DFT results

[rVV10] C22H14N2O2S [C2/c] (remark: doubtful): conduction-band effective mass = 3.98 m_e
[r²SCAN] Lu2CCl2 [R-3m], -2% uniaxial strain along [1-100] (remark: doubtful): conduction-band effective mass = 0.47 m_e
[HSE06+D3] monoclinic C2H4O2SSe [Pc]: conduction-band effective mass = 1.08 m_e
[HISS] trigonal AgGaS2 (silver gallium sulfide) [P3m1], ε = +3% along [11-20], all other strain components zero (remark: doubtful: the cells may differ in a second way, such as a distortion that only some of them made, so their differences needn't come from the stated change): conduction-band effective mass = 0.43 m_e